DFT results

Within DFT (PBE), the (11-20) facet of HfTiVN3 (No. 156) (4.6 Å thick) (remark: doubtful) is found to have a mean nearest-neighbour distance of 2.025 Å, a height difference between the highest and lowest nuclei in the film of 3.142 Å and a shortest interatomic contact of 1.924 Å.
The (0001) facet of α-aluminium oxide (8.7 Å thick) was studied in DFT (PBEsol), where its mean nearest-neighbour distance equals 1.798 Å, its height difference between the highest and lowest nuclei in the film equals 6.682 Å and its shortest interatomic contact equals 1.700 Å.
Within DFT (PBEsol), a (11-20)-oriented film of TiTaC (thickness ≈ 9 Å, V substituted for the outermost Ta) is found to have a mean nearest-neighbour distance of 2.043 Å, a z_max − z_min of the atomic positions of 7.505 Å and a nearest-neighbour distance from a substitution site to the rest of the slab of 1.896 Å.
Within DFT (PBE), the (111) facet of NaTl-type LiCd (7.8 Å thick) is found to have a mean nearest-neighbour distance of 2.778 Å, a height difference between the highest and lowest nuclei in the film of 6.468 Å and a shortest interatomic contact of 2.717 Å.
Within DFT (PBEsol), the (0001) facet of ReFe3 (No. 194) (4.0 Å thick) (remark: doubtful) is found to have a mean nearest-neighbour distance of 2.353 Å, a height difference between the highest and lowest nuclei in the film of 1.891 Å and a shortest interatomic contact of 2.350 Å.
A 2D sheet of SnBiSbTe4 (No. 160) (2-layer stack) was studied in rev-vdW-DF2, where its mean nearest-neighbour distance equals 3.098 Å, its z_max − z_min of the atomic positions equals 25.16 Å and its average interlayer spacing equals 13.95 Å.
The (111) facet of L12 TaCo3 (No. 221) (6.2 Å thick) was studied in DFT (PBEsol), where its mean nearest-neighbour distance equals 2.495 Å, its height difference between the highest and lowest nuclei in the film equals 4.069 Å and its shortest interatomic contact equals 2.491 Å.
The (100) facet of ε-Ag3Sn (9.8 Å thick) was studied in DFT (PBE), where its mean nearest-neighbour distance equals 2.966 Å, its height difference between the highest and lowest nuclei in the film equals 7.414 Å and its shortest interatomic contact equals 2.945 Å.
The (11-20) facet of AgInAsI (No. 160) (8.6 Å thick) was studied in DFT-LDA, where its mean nearest-neighbour distance equals 2.571 Å, its height difference between the highest and lowest nuclei in the film equals 7.169 Å and its shortest interatomic contact equals 2.469 Å.
Within DFT (PBEsol), the (001) facet of pyrite-type stannic oxide (10.2 Å thick) is found to have a mean nearest-neighbour distance of 2.038 Å, a height difference between the highest and lowest nuclei in the film of 9.421 Å and a shortest interatomic contact of 1.979 Å.
The (10-10) facet of AuCuSn2 (No. 164) (11.2 Å thick) was studied in DFT (PBE), where its mean nearest-neighbour distance equals 2.693 Å, its height difference between the highest and lowest nuclei in the film equals 9.563 Å and its shortest interatomic contact equals 2.667 Å.
The (110) facet of C54-titanium disilicide (8.2 Å thick) was studied in DFT (PBEsol), where its mean nearest-neighbour distance equals 2.496 Å, its height difference between the highest and lowest nuclei in the film equals 7.042 Å and its shortest interatomic contact equals 2.475 Å.
The (11-20) facet of ordered In0.5Ga0.5P0.5As0.5 (No. 156) (6.1 Å thick) was studied in DFT (PBEsol), where its mean nearest-neighbour distance equals 2.426 Å, its height difference between the highest and lowest nuclei in the film equals 4.768 Å and its shortest interatomic contact equals 2.328 Å.
The (0001) facet of ilmenite-type nickel titanium oxide (9.0 Å thick) was studied in DFT (PBEsol), where its mean nearest-neighbour distance equals 1.874 Å, its height difference between the highest and lowest nuclei in the film equals 6.872 Å and its shortest interatomic contact equals 1.798 Å.
Within r2SCAN meta-GGA, the (100) facet of ordered AlP0.8As0.2 (No. 44) (3.9 Å thick) is found to have a mean nearest-neighbour distance of 2.293 Å, a height difference between the highest and lowest nuclei in the film of 2.689 Å and a shortest interatomic contact of 2.279 Å.
Within DFT (PBE), the (100) facet of FeMoAs2 (No. 31) (6.7 Å thick) is found to have a mean nearest-neighbour distance of 2.398 Å, a height difference between the highest and lowest nuclei in the film of 5.292 Å and a shortest interatomic contact of 2.336 Å.
Within PBE+D3(BJ), a 2D sheet of 1T-titanium(IV) selenide (No. 164) (4-layer stack) is found to have a mean nearest-neighbour distance of 2.543 Å, a z_max − z_min of the atomic positions of 20.88 Å and an average interlayer spacing of 5.912 Å.
A (110)-oriented film of WGeSi (thickness ≈ 9 Å, Ta substituted for the outermost Ge) was studied in DFT (PBE), where its mean nearest-neighbour distance equals 2.583 Å, its z_max − z_min of the atomic positions equals 7.561 Å and its nearest-neighbour distance from a substitution site to the rest of the slab equals 2.649 Å.
The (11-20) surface of delafossite PdCoO2 (R-3m) (7.2 Å film) was studied in DFT (PBE), where its mean nearest-neighbour distance equals 1.901 Å, its height difference between the highest and lowest nuclei in the film equals 5.684 Å and its shortest interatomic contact equals 1.849 Å.
The (101) facet of CaCo2As2 (No. 139) (11.2 Å thick) was studied in DFT (PBE), where its mean nearest-neighbour distance equals 2.417 Å, its height difference between the highest and lowest nuclei in the film equals 10.33 Å and its shortest interatomic contact equals 2.218 Å.
Within DFT (PBE), the (100) facet of FeCoB2 (No. 31) (4.5 Å thick) is found to have a mean nearest-neighbour distance of 1.944 Å, a height difference between the highest and lowest nuclei in the film of 2.931 Å and a shortest interatomic contact of 1.798 Å.
A sheet of Zr4SeS7 was studied in r2SCAN meta-GGA, where its mean nearest-neighbour distance equals 2.576 Å, its z_max − z_min of the atomic positions equals 3.058 Å, its lattice parameter a equals 7.411 Å and its average distance from Zr to its 6 nearest neighbors equals 2.586 Å.
A (0001)-oriented film of magnesia (thickness ≈ 11 Å, Ni substituted for the outermost Mg) was studied in DFT (PBE), where its mean nearest-neighbour distance equals 2.034 Å, its z_max − z_min of the atomic positions equals 8.460 Å and its nearest-neighbour distance from a substitution site to the rest of the slab equals 2.034 Å.
Within DFT (PBEsol), a (010)-oriented film of indium monoiodide (thickness ≈ 12 Å, Tl substituted for the outermost In) is found to have a mean nearest-neighbour distance of 3.233 Å, a z_max − z_min of the atomic positions of 9.987 Å and a nearest-neighbour distance from a substitution site to the rest of the slab of 3.227 Å.
Within DFT (PBEsol), the (110) facet of B2 nickel monoaluminide (No. 221) (6.1 Å thick) is found to have a mean nearest-neighbour distance of 2.434 Å, a height difference between the highest and lowest nuclei in the film of 4.231 Å and a shortest interatomic contact of 2.384 Å.
Within DFT (PBE), a (110)-oriented film of ruthenium monoaluminide (thickness ≈ 11 Å, Ge substituted for the outermost Al) is found to have a mean nearest-neighbour distance of 2.594 Å, a z_max − z_min of the atomic positions of 8.505 Å and a nearest-neighbour distance from a substitution site to the rest of the slab of 2.601 Å.
The (10-10) facet of TaTiB2 (No. 166) (3.7 Å thick) was studied in DFT (PBE), where its mean nearest-neighbour distance equals 2.005 Å, its height difference between the highest and lowest nuclei in the film equals 2.224 Å and its shortest interatomic contact equals 1.802 Å.
A 2D sheet of 2H-tin(IV) sulfide (No. 164) (2-layer stack) was studied in PBE+D3(BJ), where its mean nearest-neighbour distance equals 2.584 Å, its z_max − z_min of the atomic positions equals 8.841 Å and its average interlayer spacing equals 5.876 Å.
The (001) surface of LiSbS2 (C2/c) (5.5 Å film) was studied in DFT (PBEsol), where its mean nearest-neighbour distance equals 2.435 Å, its height difference between the highest and lowest nuclei in the film equals 2.923 Å and its shortest interatomic contact equals 2.396 Å.
Within DFT (PBEsol), the (10-10) surface of CoNi2Si6 (P-3m1) (6.6 Å film) is found to have a mean nearest-neighbour distance of 2.275 Å, a height difference between the highest and lowest nuclei in the film of 5.372 Å and a shortest interatomic contact of 2.235 Å.
The (100) facet of ordered Zr0.5Ti0.5Si (No. 31) (7.4 Å thick) was studied in DFT (PBEsol), where its mean nearest-neighbour distance equals 2.490 Å, its height difference between the highest and lowest nuclei in the film equals 5.713 Å and its shortest interatomic contact equals 2.377 Å.
A (110)-oriented film of RuZr (thickness ≈ 11 Å, Co substituted for the outermost Ru) was studied in DFT (PBEsol), where its mean nearest-neighbour distance equals 2.677 Å, its z_max − z_min of the atomic positions equals 9.114 Å and its nearest-neighbour distance from a substitution site to the rest of the slab equals 2.529 Å.